First-principles data

Compound, Space group, Functional, Result
tetragonal Ca2Ni4AlSn3, P-4m2, DFT-r2SCAN, R(450 nm) 44 %; R(550 nm) 55 %; R(633 nm) 56 %; R(650 nm) 57 %
V3Fe, Fm-3m, DFT-r2SCAN, 3d orbital population per V atom (occupied states) 4.0; band center ε_3d − EF of occupied V states -1.61 eV; 3d orbital population per Fe atom (occupied states) 6.8; band center ε_3d − EF of occupied Fe states -2.45 eV